{"formula": "an extra Ta atom in hydrogenated amorphous silicon nitride (SiN:H) with 20% H", "case": "charge +1, Fermi level at mid-gap, mean over cells' lowest sites", "xc": "HSE06 on r2SCAN geometries", "remark": "not checked against measurements; the glass is a bond-switching model; the glass settled further in some cells", "E_sol (ref. free Ta atom) [eV]": -5.89}
{"formula": "amorphous In-Ga oxide (In:Ga = 1:2)", "case": "O atom (of a hydroxyl; neighbours Ga at 1.87 Å (which has 4 O), Ga at 1.88 Å (4 O); H at 1.089 Å; 1.09 Å from the defect) at interstitial H (charge -1; as a hydroxyl; nearest metals Ga at 2.4 Å, Ga at 2.4 Å, Ga at 2.5 Å, Ga at 2.7 Å and In at 2.9 Å)", "xc": "r2SCAN ΔSCF", "remark": "a learned potential made the glass; metals trap two of the electrons, and in HSE06 such forms are almost never as stable as charge +1; includes a lasting rearrangement of the glass; without the cell's charged background, about 0.2 eV higher per unit of positive charge", "O 1s BE shift vs. mean O BE of the defect-free film [eV]": 1.52}
{"formula": "thermal ALD of ScSi on Sc/Si-terminated ScSi(010) (axes c < a < b) from Sc(Me-amd)Cp2, then SiCl4, then H2", "case": "doses: 10 Pa for 2 s then 100 Pa for 10 s then 100 Pa for 10 s, with 5 s purges, Me-amd: N,N'-dimethylacetamidinate", "xc": "a mean-field microkinetic model on optB88-vdW//rev-vdW-DF2 (worse than guessing on published processes)", "remark": "this model missed its lab check; the model has no silicide that is richer in Si; the precursor already loosens a ligand as it lands; the model has no sink for the precursor's carbon, so any that stays limits growth; some by-products' volatility is assumed; saturation is unsure, as dense layers rebuild the surface; no growth of ScSi, with solid ScN favoured; that may be false, as this functional puts deposition too far uphill", "net Sc loading per cycle at T = 300 °C [atoms/nm²]": 0.00}
{"formula": "additional antimony atom in the amorphous Ti37Al27C36 matrix", "case": "seeded in the largest open-volume sites and relaxed, site-averaged", "xc": "r2SCAN", "remark": "not checked against measurements; a learned potential made the glass; an estimate, as the glass settled further at some sites", "dissolution energy relative to bulk Sb [eV]": 1.12}
{"formula": "gaseous Te(vinyl)2", "case": "name: divinyltellurium", "xc": "binary-encounter-Bethe (BEB) theory on G0W0 levels//ωB97X-D3(BJ)", "remark": "not checked against measurements", "σ_ion (total, electron impact, 8 eV) [Å²]": 0.108, "σ_ion (total, electron impact, 10 eV) [Å²]": 0.833, "σ_ion (total, electron impact, 12 eV) [Å²]": 2.02, "σ_ion (total, electron impact, 15 eV) [Å²]": 4.25, "σ_ion (total, electron impact, 20 eV) [Å²]": 7.83, "σ_ion (total, electron impact, 30 eV) [Å²]": 12.7}
{"formula": "gaseous POI2", "case": "name: diiodooxophosphorus", "xc": "G0W0@ωB97X-D3(BJ)//ωB97X-D3(BJ)", "remark": "not checked against measurements", "binding energy of occupied level 13 counted down from the HOMO, degenerate levels counted once [eV]": 14.3, "binding energy of occupied level 14 counted down from the HOMO, degenerate levels counted once [eV]": 14.5, "binding energy of occupied level 15 counted down from the HOMO, degenerate levels counted once [eV]": 17.7, "binding energy of occupied level 16 counted down from the HOMO, degenerate levels counted once [eV]": 18.2, "binding energy of occupied level 17 counted down from the HOMO, degenerate levels counted once [eV]": 21.8, "binding energy of occupied level 18 counted down from the HOMO, degenerate levels counted once [eV]": 22.8}
{"formula": "Rh(acac)3* → Rh(acac)2* + acac* on B-precovered Rh(211) (11.2 B/nm²)", "case": "1.78 nm² cell, acac: acetylacetonate", "xc": "r2SCAN+rVV10//rev-vdW-DF2", "remark": "the same calculation in rev-vdW-DF2 missed its lab check on clean surfaces' barriers; the energy of spin polarization is rev-vdW-DF2's; DFT didn't follow the whole path; the slab's lower magnetic state isn't used", "E_TS − E(gas-phase reactant) [eV]": -1.83}
{"formula": "wurtzite GaN with Mg on 16.7% of the cation sites and Zr on 16.7% of the cation sites", "case": "(0001) film at 0% biaxial strain, one quasi-random Ga32Mg8Zr8N48 cell, uniform polarization reversal through the layered hexagonal structure", "xc": "PBEsol", "remark": "not checked against measurements", "polarisation switching barrier [meV per formula unit]": 314.3, "energy of the switched state relative to the initial state, with the dopant sites unchanged [meV per formula unit]": -1.2, "P_s along c (ΔP/2) [μC/cm²]": 118.8}
{"formula": "gas-phase abstraction TS connecting the reactants NiCl2 + GeH3 to the products NiCl + GeH3Cl", "case": "S = 1/2 pathway, step 1/2", "xc": "ωB97X-D3(BJ)", "distance between the Ni and Cl atoms whose bond is broken in the reaction [angstrom]": 2.09, "nickel-chlorine bond order from Mayer analysis for the bond that the reaction breaks": 0.87, "r_Ge–Cl (bond formed during the reaction) [angstrom]": 2.70, "Mayer bond index of the Ge-Cl bond that the reaction creates": 0.30}
{"formula": "amorphous Ga-Zn-O with Ga:Zn = 2:1", "case": "Zn atom (bonded to 4 O; 3.79 Å from the defect) at interstitial H (charge -1; as H on metal; nearest metals Zn at 1.7 Å, Ga at 1.7 Å, Ga at 3.2 Å, Ga at 3.3 Å and Ga at 3.4 Å)", "xc": "HSE06 on r2SCAN geometries", "remark": "such values missed their lab check; a learned potential made the glass; usually not the lowest form at this charge; includes a lasting rearrangement of the glass", "C_Q (e²qQ/h) of ⁶⁷Zn [MHz]": -17.7}
{"formula": "initially bare cubic TaN(100), then modified (added O: 5.2 per nm²)", "case": "recoil ejection of N from the surface, kick along the outward normal to the N atom, which has 3 N-Ta bonds to the surface and lies 0.81 Å below the highest atom, 0.77 nm² cell at 0 K, one trajectory after a recoil of 10.39 eV", "xc": "r2SCAN molecular dynamics", "E_kin,⊥ of the N atom at 4.62 fs [eV]": 8.80, "E_kin,⊥ of the N atom at 9.91 fs [eV]": 5.86, "E_kin,⊥ of the N atom at 15.34 fs [eV]": 3.86, "E_kin,⊥ of the N atom at 23.05 fs [eV]": 2.63, "E_kin,⊥ of the N atom at 33.39 fs [eV]": 1.67, "E_kin,⊥ of the N atom at 43.34 fs [eV]": 1.17}
{"formula": "m-hafnium oxide", "case": "Mg(Hf)-W(Hf), charge -1, spin 1/2, about C1 symmetry, nucleus: O with 1 W at 1.96 Å, 1 Hf at 2.03 Å and 1 Mg at 2.04 Å, 1.96 Å from the atom with the most spin", "xc": "HSE06", "¹⁷O isotropic hyperfine coupling constant [MHz]": -0.37, "A_dip(¹⁷O) (A∥ = A_iso + 2A_dip) [MHz]": -6.04, "¹⁷O quadrupole coupling constant [MHz]": -2.98, "quadrupole asymmetry parameter": 0.63, "net unpaired spin inside the atomic Voronoi polyhedron [electrons]": 0.039, "PAW-sphere p spin population of the atom [electrons]": 0.013}
{"formula": "amorphous Ga2O3", "case": "reaction Ga-O + HBr → Ga-Br + H-O of one molecule with one Ga-O bond, at one 2.01 Å bond picked as typical, with the attacked Ga bonded to 6 O, and the leaving O to 3 Ga at angles of 112° and 136° to the bond, in the product", "xc": "r2SCAN+rVV10", "remark": "a learned potential made the glass; other bonds change too; the molecule falls apart with no barrier", "Ga(attacked)–O(leaving) distance [angstrom]": 2.75, "Ga–Br distance (attacked atom to the molecule's Br) [angstrom]": 2.41, "separation of the migrating hydrogen from the molecule-derived bromine [angstrom]": 3.88, "O(leaving)–H(transferred) distance [angstrom]": 0.98}
{"formula": "hydrogen-passivated germanium (001) surface with 2×1 periodicity", "case": "reaction SiCl4(g) + H* → SiCl3* + HCl(g) (exchange with a surface group; the two bonds swap partners) at a surface Ge atom, cell cross-section 2.56 nm² parallel to the surface", "xc": "RPBE//r2SCAN+rVV10", "remark": "not checked against measurements", "reaction energy ΔE, separated reactants → separated products [eV]": 0.69}
{"formula": "zinc-blende boron nitride", "case": "Cr(B), charge -1, spin 2, about Cs symmetry, nucleus: Cr with 4 N at 1.84 to 1.87 Å, part of the defect and with the most spin", "xc": "r2SCAN on HSE06 geometries", "remark": "transition-metal guests' couplings missed their lab check; the orbital term is left out, and may be large; in a test radical the isotropic part was over 25% off the all-electron value", "⁵³Cr dipolar hyperfine coupling A_dip (A∥ = A_iso + 2A_dip) [MHz]": 6.47}
{"formula": "aqueous cleavage of the Si-O bond of Si(OH)2-O in the ring Si(OH)2O(SiH2O) (a cluster model of strained SiO2) by OH⁻ with N(CH3)4⁺", "case": "1 M pre-complexed etchant, +3 explicit H2O, associative route", "xc": "ωB97M-V/SMD//B3LYP-D4", "remark": "this method missed its lab check", "Gibbs free energy barrier at 25 °C (largest rise from the reactants or any preceding minimum) [kJ/mol]": 37.3, "log10 of the Eyring rate constant per bond (s⁻¹) at 25 °C and 1 M preassociated etchant": 6.3}
{"formula": "H-covered GaN(000-1)", "case": "reaction B(C2H5)3(g) + H* → B(C2H5)2* + C2H6(g) (exchange with a surface group; the molecule's C atom bonds to the surface group's H atom, and the rest of the molecule stays on the surface) at a surface N atom, H on three top atoms in four, 1.05 nm² cell", "xc": "transition-state theory on rev-vdW-DF2//r2SCAN+rVV10", "remark": "not checked against measurements", "common logarithm of the rate constant in s⁻¹ for the adsorbed reactant to cross the barrier at 700 °C": 2.1, "common logarithm of the rate constant in s⁻¹ for the adsorbed reactant to cross the barrier at 900 °C": 3.9, "common logarithm of the rate constant in s⁻¹ for the adsorbed reactant to cross the barrier at 1100 °C": 5.2}
{"formula": "non-crystalline In–Ga–Zn oxide with [In]:[Ga]:[Zn] = 3:1:1", "case": "O atom (bonded to 3 In and 1 Ga; 2.72 Å from the defect) at an O vacancy holding two H (charge 0; as two H on metals; the missing O was bonded to 4 In; nearest metals In at 2.1 Å, In at 2.2 Å, In at 2.4 Å, In at 2.6 Å and In at 3.8 Å)", "xc": "HSE06 on r2SCAN geometries", "remark": "such values missed their lab check; a learned potential made the glass; the structure isn't a minimum in HSE06", "C_Q(¹⁷O) [MHz]": 1.66}
{"formula": "the aqueous cleavage of the Si-O bond of SiH2(SiH3)-OH (a cluster model of silicon) by OH⁻", "case": "3 further explicit waters, etchant at 1 mol/L, associative path", "xc": "ωB97M-V/SMD//B3LYP-D4", "remark": "this method missed its lab check", "electronic energy change on forming the reactant complex from the isolated reactants [kJ/mol]": -76.4, "electronic energy of TS1 (Si–O bond formation) relative to the isolated reactants [kJ/mol]": -31.8, "electronic energy of INT (adduct) relative to infinitely separated reactants [kJ/mol]": -62.1, "electronic energy of TS2 (Si-O bond cleavage) relative to the separated reactants [kJ/mol]": -34.1, "ΔE_elec of the product complex vs. separated reactants [kJ/mol]": -73.8}
{"formula": "ferroelectric o-phase (Pca21) ZrO2 (111) layer between two grounded Ru (0001) contacts", "case": "6 cation planes thick, hcp Ru strained to fit the film, abrupt single-domain model, polarization counted from cubic fluorite, with 1/2 O added for each outermost cation at its top interface, polarized toward the top interface", "xc": "r2SCAN+rVV10", "remark": "not checked against measurements", "out-of-plane internal field E_int in the film (positive if parallel to the polarization) [MV/cm]": 3.6}
{"formula": "a-InGaZnO4 at a low density of 4.75 g/cm³", "case": "In atom (neighbours O at 2.13, 2.15, 2.15, 2.24, 2.29 and 2.50 Å; nearest metal Ga at 3.09 Å; 2.07 Å from the defect) at an O vacancy (charge +1; the missing O was bonded to 1 In, 1 Ga and 2 Zn; nearest metals Ga at 2.0 Å, In at 2.1 Å, Zn at 2.7 Å, Zn at 2.8 Å and In at 3.3 Å)", "xc": "LAK on r2SCAN geometries", "remark": "not checked against measurements; a learned potential made the glass; the isotropic part lacks core polarization; this form is never the stable one in HSE06", "isotropic hyperfine constant A_iso of ¹¹⁵In [MHz]": 108, "¹¹⁵In hyperfine coupling tensor principal component (smallest in magnitude) [MHz]": 106, "intermediate-magnitude principal value of the ¹¹⁵In hyperfine tensor [MHz]": 107, "principal ¹¹⁵In hyperfine coupling constant of greatest magnitude [MHz]": 111}
{"formula": "non-crystalline In–Ga–Zn oxide with [In]:[Ga]:[Zn] = 3:1:2", "case": "O vacancy with one H 3.6 Å away (charge 0; as H on metal; the missing O was bonded to 3 In and 1 Ga; the metals nearest to the vacant site are Zn at 1.7 Å, Ga at 1.8 Å, In at 2.5 Å, Zn at 2.9 Å and Zn at 3.5 Å)", "xc": "r2SCAN", "remark": "not checked against measurements; a learned potential made the glass; this form is never the stable one in HSE06", "overall ESR hyperfine broadening from In, Ga and H nuclei (standard deviation σ) [mT]": 64.5, "square root of the second central moment of the full EPR spectrum due to In, Ga and H hyperfine interactions without the nucleus contributing most [mT]": 19.6, "participation ratio (PR) of the spin density as a fraction of a roughly 170-atom cell": 0.048}
{"formula": "F/Si(111), coverage 15.6 F nm⁻², adsorbed on the clean 2×2 adatom/rest-atom reconstruction", "case": "simulation cell with a 1.53 nm² cross-section parallel to the surface", "xc": "RPBE//r2SCAN+rVV10", "remark": "a rebuilt layer, which a real surface needn't reach; r2SCAN+rVV10 missed its lab check on level shifts", "ΔE_vac vs. the unmodified surface (referenced to the potential deep in the slab) [eV]": 1.17}
{"formula": "niobium disilicide (NbSi2)", "sg": "P6_222, #180", "case": "free-standing (10-11) slab, 1.13 nm thick,, 29 atomic planes, both surfaces truncated at the Si plane 0.67 Å above the next Si plane, current in the [1-210] direction at 300 K", "xc": "r2SCAN", "remark": "not checked against measurements; partly reconstructed from the ideal cut", "ballistic conductance divided by width (G_b/W) [G₀/nm]": 2.21, "specific ballistic conductance G_b/A [×10¹⁵ S/m²]": 0.151, "area-normalized ballistic conductance relative to bulk": 0.422, "conductivity relative to bulk at the same constant relaxation time": 0.209}
{"formula": "gas-phase ion-pair formation e⁻ + CrCp(OH) → Cr(OH)⁺ + Cp⁻ + e⁻", "xc": "ωB97M-V//ωB97X-D3(BJ)", "remark": "not checked against measurements", "thermodynamic threshold (T = 0 K) [eV]": 9.01}
{"formula": "a free-standing (001) film of 6 cation layers cut from monoclinic (P21/c) ZrO2", "case": "2×1 cell, bare, doped with 2 Sm for Zr and 1 O vacancy per 54 Å² cell, dopants in the second cation layer", "xc": "r2SCAN+rVV10", "remark": "not checked against measurements; includes a lasting rearrangement of the host", "mean doping-induced bond-vector change in cation layer 1 from the dopant-side face [angstrom]": 0.74, "mean doping-induced bond-vector change in cation layer 2 from the dopant-side face [angstrom]": 0.46, "mean doping-induced bond-vector change in cation layer 3 from the dopant-side face [angstrom]": 0.09, "mean doping-induced bond-vector change in cation layer 4 from the dopant-side face [angstrom]": 0.03, "mean doping-induced bond-vector change in cation layer 5 from the dopant-side face [angstrom]": 0.01, "mean doping-induced bond-vector change in cation layer 6 from the dopant-side face [angstrom]": 0.01}
{"formula": "amorphous Ga-Zn oxide (Ga:Zn = 1:1)", "case": "Zn atom (bonded to 5 O at 1.91 to 2.28 Å), defect-free, quenched sample 6", "xc": "HSE06 on r2SCAN geometries", "remark": "such values missed their lab check; a learned potential made the glass; the sign means little, as η is near 1", "C_Q (e²qQ/h) of ⁶⁷Zn [MHz]": 13.5}
{"formula": "fivefold site on the (100) surface of ScF3", "case": "ligand transfer F* + TiCl4 → Cl* + TiFCl3, which hands Cl to a top Sc atom (originally bonded to 5 F; already with 2 Cl in place of as many F), simulation cell with a 1.62 nm² cross-section parallel to the surface", "xc": "r2SCAN+rVV10", "ZPE contribution to the adsorption energy of the unreacted adsorbed state [eV]": 0.02}
{"formula": "monoclinic zirconia", "case": "Li(Zr), charge -2, spin 1/2, about C1 symmetry, nucleus: Zr with 7 O at 2.05 to 2.25 Å, 2.23 Å from the atom with the most spin", "xc": "DD-PBE0 on HSE06 geometries", "remark": "this charge is never the stable one; the isotropic part is numerically unsure by about 3 MHz; the isotropic part lacks core polarization", "isotropic ⁹¹Zr HFCC [MHz]": 10.8}
{"formula": "the reaction SiHCl3* → SiHCl2* + Cl* on Si-terminated ZrSi2(021) (axes c < a < b)", "xc": "optB88-vdW//rev-vdW-DF2", "remark": "not checked against measurements", "ΔE of reaction with adsorbates at infinite separation [eV]": -1.49}
{"formula": "amorphous Ga-Zn-O with Ga:Zn = 5:1", "case": "O atom (of a hydroxyl; neighbours Ga at 1.97 Å (which has 4 O), Ga at 2.22 Å (5 O), Zn at 2.22 Å (5 O); H at 0.972 Å; 0.97 Å from the defect) at interstitial H (charge -1; as a hydroxyl; nearest metals Ga at 2.2 Å, Zn at 2.5 Å, Ga at 2.5 Å, Ga at 2.7 Å and Ga at 3.1 Å)", "xc": "LAK on r2SCAN geometries", "remark": "such values missed their lab check; a learned potential made the glass; metals trap two of the electrons; includes a lasting rearrangement of the glass; the sign means little, as η is near 1", "C_Q(¹⁷O) [MHz]": -5.24, "η (EFG)": 0.89}
{"formula": "epitaxial Al0.25Ga0.75N constrained to the in-plane lattice of its GaN(0001) substrate", "case": "Ga atom (bonded to 3 N at 1.86 to 1.87 Å; 2.4 Å from the defect's centre; 6.0 Å into the GaN from the interface at the Ga face (0001) of GaN) at an N vacancy (charge +3; 6.2 Å into the GaN from the interface at the N face (000-1) of GaN) in a stack", "xc": "HSE06", "remark": "one small model of the interface; the alloy is an ordered stand-in", "ground-state intrinsic atomic orbital (IAO) charge on the gallium atom [e]": 0.89}